Simulation summary

the reaction cyclo[CH(O)CHCH2CHCHCH]* → cyclo[CCH(O)CHCH2CHCH]* + H* on Ir(211); rev-vdW-DF2 (remark: this method missed its lab check); activation energy from the adsorbed reactant: 0.97 eV
amorphous In-Ga-Zn oxide (In:Ga:Zn = 5:1:3), In atom (bonded to 5 O; 3.59 Å from the defect) at an O vacancy holding two H (charge 0; as two H on metals; the missing O was bonded to 3 In and 1 Zn; nearest metals In at 2.0 Å, In at 2.5 Å, Zn at 2.5 Å, In at 2.7 Å and In at 2.8 Å); HSE06 on r2SCAN geometries (remark: such values missed their lab check, which had only other elements; a learned potential made the glass; includes a lasting rearrangement of the glass); quadrupole coupling constant C_Q of ¹¹⁵In: -77 MHz
elementary step MoOCl<sub>4</sub>* → MoOCl<sub>3</sub>* + Cl* on Si-terminated MoSi<sub>2</sub>(10-11) (hexagonal phase); optB88-vdW//rev-vdW-DF2 (remark: the same calculation in rev-vdW-DF2 missed its lab check; it probably has a faster way to split); activation energy from the adsorbed reactant: 0.14 eV; saddle-point energy with respect to the gaseous reactant: -3.12 eV
Ge DB with Ge_2O backbonding near the GeO<sub>2</sub>/Ge(001) interface, 0.9 Å into the Ge from interface 1, total charge 0, reaction: Ge• + H2O → Ge-OH + H; r2SCAN+rVV10 (remark: one path at one site in one model; the released atom ends up bonded, not free; an end point may not be fully relaxed; more than one step, with one saddle converged; the path dips below its start; not checked against measurements); forward barrier height: 1.59 eV
Ti-substituted HfO<sub>2</sub> with the tetragonal P42/nmc structure and an Ti cation fraction of 6.25%, ε<sub>xx</sub> = ε<sub>yy</sub> = 0% referred to the polar phase's (001) plane, this phase's own lowest-energy orientation, one SQS realization, Hf<sub>30</sub>Ti<sub>2</sub>O<sub>64</sub>; r2SCAN (remark: not checked against measurements; the tetragonal cell is distorted, and is tetragonal only on average); ⟨ε<sub>∞</sub>⟩: 4.76
free-standing (001) slab of antipolar orthorhombic (Pbca) ZrO<sub>2</sub> with 6 cation layers, hkl relative to a 10.1 Å × 5.3 Å × 5.1 Å cell, unpassivated; r2SCAN+rVV10 (remark: not checked against measurements; the k-mesh can miss a band edge); ionisation energy I (mean of top and bottom faces): 6.97 eV; E<sub>ea</sub> averaged over the two sides: 3.10 eV; theoretical energy gap (counting any surface states): 3.87 eV
Zr2Si in I4/mcm, interstitial Zr; RPBE (remark: the same calculation in r2SCAN missed its lab check on diffusion in compounds; a lower path may exist); migration barrier in the basal plane: 0.25 eV; Q⊥c (formation plus migration), stoichiometric crystal at 300 °C: 6.28 eV
NiAl(110) with 6.5 Cl per nm² on its terrace, etch step *AlCl + *Cl → AlCl2(g) (the Al is an adatom, and takes Cl from the terrace), 0.92 nm² cell; rev-vdW-DF2//r2SCAN+rVV10 (remark: not checked against measurements); reaction energy with the adsorbed products as the final state: -0.19 eV; E<sub>rxn</sub> to the adsorbed product (lowest-energy configuration found): -0.47 eV
CF<sub>2</sub>I⁺ + F + 2e⁻ channel in electron ionization of gaseous CF<sub>3</sub>I; B2GP-PLYP-D3(BJ)//ωB97X-D3(BJ) (remark: this method's mean absolute error is over its lab check's limit); thermochemical threshold at 0 K: 13.09 eV
c-elemental silicon, Fe<sub>Si</sub> defect, charge 0, spin 2, about Cs symmetry, nucleus: Fe with 4 Si at 2.39 to 2.44 Å, part of the defect and with the most spin; HSE06 (remark: transition-metal guests' couplings missed their lab check; the orbital term is left out, and may be large); isotropic component of the ⁵⁷Fe A tensor: -6.09 MHz; anisotropic ⁵⁷Fe hyperfine coupling constant b (A∥ = a + 2b): -1.17 MHz
gas-phase reaction SnCl3(OiPr) → SnCl3 + OiPr; CCSD(T)//PBE0-D3(BJ) (remark: not checked against measurements); bond dissociation enthalpy at 298 K: 323.3 kJ mol⁻¹
Hf in place of one Si atom in the top plane of the Si-terminated MnP-type RhSi(011) surface, cell edges b₀ < a₀ < c₀; rev-vdW-DF2 (remark: this method missed its lab check on pure metals); E<sub>sub</sub> (Hf replacing Si, solid Hf and Si as references): 0.39 eV
amorphous Si<sub>3</sub>N<sub>4</sub> with 4.3×10¹⁴ cm⁻² NH<sub>2</sub> and 4.3×10¹⁴ cm⁻² NH, reaction N-H* + Hf(NMe2)4 → N-Hf(NMe2)3* + HNMe2 (Hf(NMe2)4 = tetrakis(dimethylamido)hafnium) at a full inhibitor layer of benzotriazole (bound by benzotriazole + NH2* → C6H4N3* + NH3; 3.4 per nm²), at a gas pressure of 10 Pa, in a 1.16 nm² simulation cell; transition-state theory on optB88-vdW//r2SCAN+rVV10 (remark: not checked against measurements; from a constrained structure, not a true saddle; its edge-sharing tetrahedra may be unusually reactive; one patch of a glass that a learned potential made; the final products' energy is unknown; the slab has a lower form; with estimated vibrations); log₁₀ of the net reaction rate per surface site (s⁻¹) at 150 °C, side reactions ignored: -45.2; log₁₀ of the net reaction rate per surface site (s⁻¹) at 250 °C, side reactions ignored: -37.8; log₁₀ of the net reaction rate per surface site (s⁻¹) at 350 °C, side reactions ignored: -32.8
dissociation of adsorbed CCCHCHO into adsorbed CCCHCO and H on Cu(111); harmonic transition-state theory on RPBE//rev-vdW-DF2; 200 °C forward rate constant, log10(k/s⁻¹): 4.1; 300 °C forward rate constant, log10(k/s⁻¹): 5.7; 400 °C forward rate constant, log10(k/s⁻¹): 6.9; lg(k<sub>rev</sub>/s⁻¹) at 300 °C, site-normalised, unit coverages: 13.1
gas-phase dissociation ZrCl3(NHtBu)⁻ → ZrCl2(NHtBu) + Cl⁻; ωB97M-V//ωB97X-D3(BJ) (remark: not checked against measurements); dissociation energy D_0: 2.51 eV
zinc-blende GaAs in F-43m, Cl on As's site, charge +2, atom: As with 4 Ga at 2.41 to 2.48 Å, 4.1 Å from the defect; r2SCAN; QTAIM atomic charge of As in the ground state: -0.65 e; defect-induced change in the Bader charge on arsenic: 0.02 e
gas-phase dissociative ionization e⁻ + GeEtCl → GeCl⁺ + C2H5 + 2 e⁻; PBE0-D3(BJ)//ωB97X-D3(BJ) (remark: not checked against measurements); thermochemical threshold at 0 K: 9.89 eV
initially bare Si0.5Ge0.5(100), with buckled dimers (p(2×2)), after adsorbing 4.9 Br per nm², simulation cell with a 1.23 nm² cross-section parallel to the surface; r2SCAN+rVV10 (remark: one random arrangement of the alloy); mean net atomic charge (Bader) of added Br with 1 Si neighbors: -0.68 e; r(Br-Si), average bond length for added Br atoms bonded to 1 Si: 2.228 Å
α-In<sub>2</sub>Se<sub>3</sub>-type In<sub>2</sub>S<sub>3</sub> bilayer with AbBcA BaCcB stacking and the fourfold-coordinated cations of both layers away from the interface, atomic planes listed from the bottom, A/B/C for anions and a/b/c for cations; rev-vdW-DF2 with spin-orbit coupling (remark: not checked against measurements; a layer's own planes slip at some shifts, so it may keep its form only by symmetry); vacuum-aligned VBM (upper-side vacuum as zero, at 0.41 of the Γ-to-K path): -5.632 eV; fraction of the VBM state localized on layer 1 from the bottom: 51 %; fraction of the VBM state localized on layer 2 from the bottom: 49 %; E<sub>CBM</sub>(Γ) − E<sub>vac</sub> (top side): -4.745 eV; layer-projected weight of the conduction band minimum (CBM) on layer 1 from the bottom: 50 %; layer-projected weight of the conduction band minimum (CBM) on layer 2 from the bottom: 50 %
non-crystalline Ga<sub>2</sub>O<sub>3</sub>, O atom (bonded to 3 Ga; 2.89 Å from the defect) (the higher in shift of 2 such) at an O vacancy (charge 0; the missing O was bonded to 4 Ga; nearest metals Ga at 1.4 Å, Ga at 2.0 Å, Ga at 2.1 Å, Ga at 2.2 Å and Ga at 3.4 Å); r2SCAN (remark: not checked against measurements; a learned potential made the glass; with the core hole its sign may differ); O 1s binding energy shift in the initial-state approximation, relative to the O mean in the pristine film: -0.07 eV; initial-state ΔBE(O 1s) vs. the same atom without the defect: -0.37 eV
hexagonal gallium mononitride, C<sub>i</sub> defect; HSE06; distance between C and its nearest neighbor N in the +4 charge state: 1.22 Å; distance between C and its nearest neighbor N in the +2 charge state: 1.16 Å; distance between C and its nearest neighbor N in the +1 charge state: 1.23 Å; distance between C and its nearest neighbor N in the 0 charge state: 1.31 Å; distance between C and its nearest neighbor N in the -1 charge state: 1.39 Å
Al<sub>6</sub>Ru in No. 63; RPBE//rev-vdW-DF2 (remark: has imaginary modes); E<sub>form</sub>: -0.32 eV atom⁻¹
gas-phase reaction e + MoBr2(CO)3 → MoBr(CO)3 + Br⁺ + 2e; r2SCAN-D4//ωB97X-D3(BJ) (remark: not checked against measurements; a ground state's spin is unsure); thermochemical threshold at 0 K: 14.44 eV
non-crystalline InGaZnO<sub>4</sub>, O atom (bonded to 3 In; 3.21 Å from the defect) at interstitial H (charge -1; as H on metal; nearest metals Zn at 1.6 Å, Ga at 1.8 Å, Ga at 2.7 Å, In at 3.1 Å and Ga at 3.3 Å); LAK on r2SCAN geometries (remark: such values missed their lab check; a learned potential made the glass; usually not the lowest form at this charge); ¹⁷O QCC (C_Q): 5.15 MHz